DFT results

formula, symmetry, system, functional, remark, result
(010) CrCo5 surface, Cm, 3.7 Å thin film, vdW-DF2, doubtful, density of states within about 0.2 eV of the Fermi level 1.404 states/eV per atom; spin polarisation near the Fermi level -52.08 %; largest spin moment on one atom 1.634 μB
MgZn2Al3Sb3Te3, Cm, -, PET-OMat-S+D3(BJ) (machine-learned potential), -, shear modulus (Hill average) 23.29 GPa; Young's modulus (Hill average) 60.24 GPa; highest zone-centre vibration of the computed cell 315.7 cm⁻¹; energy of mixing from ZnAlSbTe and MgAlSbTe in the R3m structure 1.195 meV/atom; Poisson's ratio (Hill average) 0.293; longitudinal speed of sound in a polycrystal 4.146 km/s